Simulation summary

At the PBE+D3(BJ) level, a sheet of WMo2S2Se4 (Cm) (2 layers) (remark: doubtful) shows a m_e* of 0.72 m₀.
At the PBEsol level, a 2D sheet of ZrSnS2Se2 (remark: doubtful) shows a vacuum work function of 5.93 eV.
According to PBEsol, a (11-20)-oriented surface of rhombohedral ZrNbCN (No. 160) (6.4 Å thick layer) has a surface energy γ of 3.05 J/m^2.
At the vdW-DF-C09 level, a 2D sheet of rhombohedral ScSbSeTe2 (No. 160) (3L) shows a cleavage energy of 0.76 J/m^2.
According to PET-OMat-S (machine-learned potential), a (110)-oriented surface of tetragonal RuFe2Ni (No. 123) (6.3 Å thick layer) has a surface energy γ of 2.14 J/m^2.
At the PBEsol level, a neutral C vacancy (next to 5 Ta and 1 Ti) in Ta2TiC3 (I4/mmm) (30-atom cell) shows a near-Fermi-level density of states (DOS, window half-width ≈ 0.4 eV) of 0.306 states/eV per atom.
At the PBE level, a (0001)-oriented surface of trigonal TaGeSi (No. 153) (8.9 Å thick layer) shows a near-Fermi-level density of states (DOS, window half-width ≈ 0.2 eV) of 0.702 states/eV per atom.
At the HSE06 level, Mg-site Sb (SbMg) in trigonal MgZn2Te3 (No. 156) (1 in every 4 substituted) (remark: doubtful) shows a total magnetization of the cell of 0.999 μB.
According to r2SCAN, monoclinic Ta2NbC3 (No. 12) has a formation energy per atom of -0.73 eV/atom.
At the PBE level, Si-site Mg (MgSi) (site 1 of 8) in monoclinic Ge2Si4C (No. 8) (1 in every 16 substituted) (remark: doubtful: it includes the strain energy of another functional's geometry) shows a substitution energy of 1.78 eV.
At the PBEsol level, a (001)-oriented film of Ag2In5 (approx. thickness: 7 Å, orientation: {210} (parent cubic basis), substitution: Sn for outermost In) (remark: doubtful) shows a near-Fermi-level density of states (DOS, window half-width ≈ 0.2 eV) of 0.454 states/eV per atom.
According to PBEsol, a (110)-oriented surface of tetragonal Mg2SSe (No. 123) (8.0 Å thick layer) has a surface energy γ of 0.44 J/m^2.